Calculated properties

clean W(110), reaction [CH2O]* + Mo(PhEt)2 → [CH2O]Mo(PhEt)* + PhEt (Mo(PhEt)2 = bis(ethylbenzene)molybdenum) at a full inhibitor layer of trimethoxy(propyl)silane (bound by Si(nPr)(OMe)3 → SiC5H13O2* + CH2O* + ½ H2; 2.0 per nm²), surface cell area 1.48 nm² by optB88-vdW//r2SCAN+rVV10 (remark: not checked against measurements; from a constrained structure, not a true saddle; the true top may be higher) → E_TS relative to the separated reactants 1.28 eV, reaction barrier from the adsorbed state 2.36 eV
amorphous SiO2 surface bearing 4.1 OH groups per nm², reaction [C2H3O2]* + HfCp(NMe2)3 → NMe2* + [C2H3O2]Hf(C5H5)(NMe2)2 (HfCp(NMe2)3 = (cyclopentadienyl)tris(dimethylamido)hafnium) at a full inhibitor layer of acetic acid (bound by AcOH + OH* → C2H3O2* + H2O; 3.4 per nm²), surface cell area 1.45 nm² by ωB97M-V//r2SCAN+rVV10 (remark: not checked against measurements; an unconfirmed saddle; one patch of a glass that a learned potential made; the slab has a lower form) → E_TS relative to the separated reactants -0.15 eV, reaction barrier from the adsorbed state 0.72 eV
clean Cu(111), reaction Hf(NMe2)4 → Hf(NMe2)3* + NMe2* (Hf(NMe2)4 = tetrakis(dimethylamido)hafnium) at a full inhibitor layer of pyrrole (bound by pyrrole → C4H4N* + ½ H2; 4.0 per nm²), less one molecule per cell,, surface cell area 1.48 nm² by optB88-vdW//r2SCAN+rVV10 (remark: not checked against measurements; from a constrained structure, not a true saddle; the inhibitors move aside, over an unknown barrier) → E_TS relative to the separated reactants -1.01 eV, reaction barrier from the adsorbed state 0.35 eV
bare Mo(110), reaction [C2H5O]* + Mo(CO)6 → [C2H5O]Mo(CO)5* + CO at a full inhibitor layer of ethanol (bound by EtOH → C2H5O* + ½ H2; 5.9 per nm²), less one molecule per cell,, 1.54 nm² cell by rev-vdW-DF2//r2SCAN+rVV10 (remark: not checked against measurements; a structure isn't fully relaxed; from a constrained structure, not a true saddle; other bonds change too; the reference layer relaxed to a lower form; the true top may be higher) → E_TS relative to the separated reactants 1.13 eV, reaction barrier from the adsorbed state 4.09 eV
β-Si3N4(0001) with 6.0 OH and 6.0 NH per nm², reaction O-H* + Ru(EtCp)2 → O-Ru(EtCp)* + EtCpH (Ru(EtCp)2 = bis(ethylcyclopentadienyl)ruthenium) at a full inhibitor layer of bis(dimethylamino)dimethylsilane (bound by SiMe2(NMe2)2 + H* → SiC4H12N* + C2H7N; 2.0 per nm²), less one molecule per cell,, 1.50 nm² cell by optB88-vdW//r2SCAN+rVV10 (remark: not checked against measurements; from a constrained structure, not a true saddle; the slab has a lower form) → E_TS relative to the separated reactants -0.10 eV, reaction barrier from the adsorbed state 1.32 eV, E_TS(inhibited) − E_TS(uninhibited), each at its best site -0.62 eV
hydroxylated m-ZrO2(-111) slab carrying 4.5 bridging OH per nm², reaction O-H* + Hf(NMe2)4 → O-Hf(NMe2)3* + HNMe2 (Hf(NMe2)4 = tetrakis(dimethylamido)hafnium) at a full inhibitor layer of trimethoxy(propyl)silane (bound by Si(nPr)(OMe)3 + H* → SiC5H13O2* + CH4O; 2.3 per nm²), less one molecule per cell,, surface cell area 1.33 nm² by r2SCAN+rVV10 (remark: not checked against measurements) → E_TS relative to the separated reactants -2.11 eV, reaction barrier from the adsorbed state 0.26 eV, E_TS(inhibited) − E_TS(uninhibited), each at its best site 0.36 eV, reaction energy from the separated reactants to the adsorbed products -2.90 eV, overall reaction energy, separated reactants to separated products -2.93 eV
amorphous Al2O3 surface bearing 7.2 OH groups per nm², reaction O-H* + MoCl5 → O-MoCl4* + HCl at a full inhibitor layer of butanoic acid (bound by nPrCOOH + OH* → C4H7O2* + H2O; 4.5 per nm²), less one molecule per cell,, surface cell area 1.11 nm² by optB88-vdW//r2SCAN+rVV10 (remark: not checked against measurements; an unconfirmed saddle; one patch of a glass that a learned potential made; the reference layer relaxed to a lower form; the slab has a lower form) → E_TS relative to the separated reactants 0.40 eV, reaction barrier from the adsorbed state 1.96 eV, E_TS(inhibited) − E_TS(uninhibited), each at its best site 1.63 eV
bare amorphous HfO2, reaction MoCl5 → MoCl4* + Cl* at a full inhibitor layer of butanethiol (bound by BuSH → C4H9S* + H*; 0.8 per nm²), 1.19 nm² cell by rev-vdW-DF2//r2SCAN+rVV10 (remark: not checked against measurements; from a constrained structure, not a true saddle; its electronic state is in doubt; one patch of a glass that a learned potential made) → E_TS relative to the separated reactants -1.58 eV, reaction barrier from the adsorbed state 0.72 eV
clean Ru(0001), reaction [C4H11O3P]* + Ru(PhEt)(Et-chd) → [C4H11O3P]Ru(PhEt)* + Et-chd (Ru(PhEt)(Et-chd) = (1-ethyl-1,4-cyclohexadiene)(ethylbenzene)ruthenium) at a full inhibitor layer of butylphosphonic acid (bound by BuPO3H2 → PC4H10O3* + ½ H2; 5.7 per nm²), less one molecule per cell,, surface cell area 1.57 nm² by optB88-vdW//r2SCAN+rVV10 (remark: not checked against measurements; from a constrained structure, not a true saddle; the reference layer relaxed to a lower form) → E_TS relative to the separated reactants 3.69 eV, reaction barrier from the adsorbed state 4.70 eV
amorphous WO3 with 4.1 × 10¹⁴ OH/cm² (model of W native oxide), reaction Hf(NMe2)4 → HfC8H24N4(H2)* (in which the surface's O-H bond parts, with what it took from the surface in brackets; Hf(NMe2)4 = tetrakis(dimethylamido)hafnium) at a full inhibitor layer of acetic acid (bound by AcOH + OH* → C2H3O2* + H2O; 3.4 per nm²), less one molecule per cell,, surface cell area 1.46 nm² by rev-vdW-DF2//r2SCAN+rVV10 (remark: not checked against measurements; one patch of a glass that a learned potential made) → E_TS relative to the separated reactants -0.51 eV, reaction barrier from the adsorbed state 0.75 eV, reaction energy from the separated reactants to the adsorbed products -2.78 eV
Si27C18O45H54 model of organosilicate glass (SiCOH) with a methyl-to-silicon ratio of 2:3, reaction Si-CH3 + HCl → Si-Cl + CH4 of one molecule with one Si-CH3 bond, avg. over 3 typical bond sites by rev-vdW-DF2 on r2SCAN+rVV10 geometries (remark: barely checked against measurements; the glass is a bond-switching model; probably about 0.2 eV too low, to judge by coupled cluster on molecules) → ΔE‡ (relative to the separated gas molecule and glass) 1.68 eV, energy barrier relative to the most stable pre-reaction complex at the bond 1.84 eV
Si0.5Ge0.5(100)-(2×1), with one Cl on each dimer atom, etch step (*Si)2GeCl2 + Cl(g) → (*Si)GeCl3 + *Si• (Cl• breaking the Ge-Si back bond, from the Ge side; once the site has reacted with 1 Cl2), at a site where one Ge atom starts bonded to Cl at 2.14, Cl at 2.24, Si at 2.37, Si at 2.46 Å, 1.22 nm² cell by RPBE//r2SCAN+rVV10 (remark: r2SCAN+rVV10 missed its lab check on barriers; includes the strain of a crowded layer; its electronic state is in doubt; one random arrangement of the alloy; semilocal DFT tends to lower or remove radicals' barriers; the etchant has already bound at the start; the path was followed in a higher electronic state; the saddle may be that of another motion; without the halogen atom's spin-orbit coupling) → transition state energy with respect to the separated reactants -0.76 eV
clean TiN(100), reaction [C4H7O]* + Ru(EtCp)(dmpd) → dmpd* + [C4H7O]Ru(EtCp)* (Ru(EtCp)(dmpd) = (2,4-dimethylpentadienyl)(ethylcyclopentadienyl)ruthenium) at a full inhibitor layer of butanal (bound by butanal → C4H7O* + ½ H2; 5.6 per nm²), surface cell area 1.78 nm² by r2SCAN+rVV10 (remark: not checked against measurements; from a constrained structure, not a true saddle) → E_TS relative to the separated reactants 5.62 eV, reaction barrier from the adsorbed state 6.19 eV
non-crystalline HfSiO4, reaction Si-O + H2O → Si-OH + H-O of one molecule with one Si-O bond, local environment of one typical 1.61 Å bond: 4 O around the attacked Si, 1 Si and 2 Hf around the leaving O, whose remaining bonds make 96° and 159° with that bond by r2SCAN on r2SCAN+rVV10 geometries (remark: barely checked against measurements; a learned potential made the glass; other bonds change too; probably about 0.2 eV too low, to judge by coupled cluster on molecules; the search is unsure in glasses with a metal; the attacked bond doesn't fully break) → ΔE‡ (relative to the separated gas molecule and glass) 1.39 eV
clean TiSi2(001) with the C54 structure, reaction [C4H9S]* + Hf(NMe2)4 → NMe2* + [C4H9S]Hf(NMe2)3 (Hf(NMe2)4 = tetrakis(dimethylamido)hafnium) at a full inhibitor layer of butanethiol (bound by BuSH → C4H9S* + H*; 5.1 per nm²), surface cell area 1.57 nm² by r2SCAN+rVV10 (remark: not checked against measurements; from a constrained structure, not a true saddle; the slab has a lower form) → E_TS relative to the separated reactants 3.85 eV, reaction barrier from the adsorbed state 4.44 eV